Simulation summary

| crystal | system | functional | remark | bond-averaged Cl-Sn ICOHP for added Cl atoms with Sn coordination number 1 [eV] | average Cl–Sn ICOBI of added Cl atoms coordinated to 1 Sn |
|---|---|---|---|---|---|
| surface obtained from bare rutile SnO2(110) by removing 4.7 O per nm² and incorporating 2 Cl for every O lost | 1.29 nm² slab cell | r²SCAN+rVV10 | from a provisional projection; sensitive to the slab's thickness | -5.67 | 0.76 |